First-principles data

r²SCAN gives LaLiPH (P4/nmm) an energy separation ΔE to the next valence band of 0.10 eV.

r2SCAN+rVV10 gives ErHBrCl (P3̄m1) an energy separation ΔE to the next valence band of 0.23 eV.

r2SCAN+rVV10 predicts that C₇H₁₉IN₂ (P2₁) has an energy separation ΔE to the next valence band of 0.00 eV.

r2SCAN+rVV10 gives Tm₂PrCs₃Se₆ (C2/m) an energy separation ΔE to the next valence band of 0.00 eV.

r2SCAN+rVV10 gives LaRb₂CsCl₆ (R3) an energy separation ΔE to the next valence band of 0.00 eV.

r2SCAN+rVV10 gives Al₂MgCl₈ (C2/c) an energy separation ΔE to the next valence band of 0.00 eV.

r²SCAN predicts that NaAgGeF6 (P-31c) has an energy separation ΔE to the next valence band of 0.00 eV.

r2SCAN+rVV10 predicts that Mo3Te4Se2 (P3m1) has an energy separation ΔE to the next valence band of 0.10 eV.